compound; symmetry; theory; result
KBa4Np3O12; R-3; r²SCAN+U; "occupation n_5f per Np atom 3.7; VBM-referenced center of mass of the occupied Np 5f partial DOS -1.77 eV; occupation n_2p per O atom 4.8; VBM-referenced center of mass of the occupied O 2p partial DOS -3.19 eV"
La2RhCuAs2O2; P-4m2; r2SCAN meta-GGA; "occupation n_2p per O atom 4.7; oxygen 2p band centre (filled states only, Fermi level at zero) -4.07 eV"